OH-terminated amorphous InGaZnO₄ (6.9 OH nm⁻²), surface O atom (bonded to Ga and In, and to Hf of the adsorbate; 0.4 Å below the adsorbate-free surface's top heavy atom) beside reacted Hf(NEtMe)4 (turned into C12H33HfN4 (with H from the slab, on Ga and O)), adsorbate coverage of 0.43 per nm²
functional: PBEsol ΔSCF on r²SCAN+rVV10 geometries
remark: its lab check passed, but had no case like this; one small patch, and a learned potential made the glass; the surface is metastable, as it has a lower form; other products may be lower
O 1s binding energy (referenced to the vacuum level of the adsorbate-free surface, calibrated to one measured line): 534.67 eV
O 1s relative binding energy (substrate line set to zero): 0.03 eV

substitutional N on the O site in amorphous Ga-Zn-O (Ga:Zn = 1:2), O site, d(O–Ga) = 1.89, 1.95 Å and d(O–Zn) = 2.09, 2.15 Å in the pristine structure
functional: HISS
remark: a learned potential made the glass; not checked against measurements, and a related check on crystals missed; one site in one model; may include the glass's own relaxation
(−1/+1) CTL below the CBM: 1.36 eV
(−1/+1) CTL above the VBM: 2.33 eV